DFT results

AgF5Mn (space group P-1); r2SCAN+U; atomic volume 13.8 Å^3/atom